First-principles data

Task: estimate the DFT code (LDA) result for ⅔ H + ⅓ Br on Si(111) at +0.8% strain.
Answer: grafting energy -0.264 eV per site, ionisation potential 5.18 eV and electron affinity 4.76 eV

Q: What does DFT-PBEsol give for Si(111) terminated with 2/3 H and 1/3 SH under +1% strain?
A: The grafting energy is -0.139 eV per site.

Task: estimate the VASP (PBE) result for the Si-terminated 3C-SiC(111) surface with 2/3 ML Br and 1/3 ML NC.
Answer: grafting energy 0.119 eV per site, ionisation potential 7.62 eV and electron affinity 6.27 eV

Q: What does VASP (PBE) give for Cl on Ge(111) at +0.5% strain?
A: The grafting energy is -0.444 eV per site.

Q: What does DFT-PBEsol give for the diamond C(111):F surface (ε = +2%)?
A: The grafting energy is 1.22 eV per site.

Q: What does DFT-PBEsol give for Si(111) terminated with 2/3 CN and 1/3 N?
A: The grafting energy is 0.582 eV per site.

Task: estimate the DFT-PBEsol result for CH3/F/H-functionalized Si(111) (1/3 coverage each, ε = −3%).
Answer: grafting energy -0.202 eV per site

Task: estimate the DFT code (LDA) result for ⅔ H + ⅓ OH on diamond (111) at −1% strain.
Answer: grafting energy 0.261 eV per site and ionisation potential 4.04 eV

Q: What does VASP (PBE) give for zinc-blende SiC(111) with CN bound to its Si face (strain −1.03%)?
A: The grafting energy is 0.467 eV per site, the ionisation potential is 10.5 eV and the electron affinity is 9.21 eV.

Q: What does DFT-PBEsol give for Br-terminated Si-face 3C-SiC(111) under −1.4% strain?
A: The grafting energy is 0.312 eV per site.